Calculated properties

MoCr2TiN4 [Pmm2] | GGA-PBEsol | theoretical density: 7.230 g/cm3 | mean NN distance: 2.054 Å | unit-cell parameter a: 2.747 Å | b: 5.336 Å | unit-cell parameter c: 4.761 Å | average of the 6 shortest interatomic distances from the Ti site: 2.094 Å
Ni2Pd2GeSi [P-6m2] | MACE-MPA-0 (machine-learned potential) | c44: 45.74 GPa
zirconium disulphide [P63/mmc] | PBE+D3(BJ) | formation energy: -1.47 eV/atom [experiment: ZrS2 (α, P-3m1): formation enthalpy = -577.39 kJ/mol (298 K)]
TiZrBa2O6 [Pmm2], (001) plane strained biaxially by -3%, remaining dimensions unchanged | GGA-PBE (remark: doubtful) | hole effective mass (harmonic mean over directions): 1.213 mₑ
Ge4S2SeTe [Pm] | rev-vdW-DF2 (remark: doubtful) | electron band mass: 0.30 mₑ
SbNb2PO10 [Pm] | r2SCAN meta-GGA | electron band mass: 0.75 mₑ
InTlN2 [Cm], shear strain of +4.5% between the [001] and [010] directions | GGA-PBEsol | mean NN distance: 2.172 Å | shortest N–neighbor distance in the first coordination shell: 2.148 Å | maximum distance from N to its first-shell neighbors: 2.245 Å
AlB2P3 [P3m1], -1% [0001] uniaxial strain | GGA-PBE | hole effective mass (harmonic mean over directions): 0.367 mₑ | elastic strain energy: 1.394 meV/atom | σ (uniaxial, tension positive): -3.035 GPa
L12 Pb3La [Pm-3m] | GGA-PBEsol (remark: doubtful) | average Fermi velocity: 5.418 10⁵ m/s
VS2, sheet, +0.75% uniaxial strain along a shortest lattice vector | GGA-PBE | largest local magnetic moment (spin contribution): 0.938 μB | elastic strain energy: 0.447 meV/atom | uniaxial stress (tension positive): 0.694 N/m
Pd3Co3GeSi2 [P-6] | MACE-MPA-0 (machine-learned potential) | formation energy: -0.44 eV/atom
orthorhombic platinum monosilicide, biaxially strained by +1% in the (001) plane | PET-OMAD-S (machine-learned potential) | minimum optical phonon frequency ω_min at the Γ point (imaginary modes negative): -28.44 cm-1